Calculated properties

Compound  Functional  Remark  V_Al migration barrier along [1-10] [eV]  V_Al migration barrier along [22-1] [eV]  Al self-interstitial Em ∥ [1-10] [eV]  Al self-interstitial Em ∥ [22-1] [eV]
self-diffusion along the symmetrical Σ9 (114)[1-10] tilt boundary in face-centered cubic aluminum  GGA-PBEsol  the same calculation in r2SCAN missed its lab check  0.25  0.60  0.00  2.09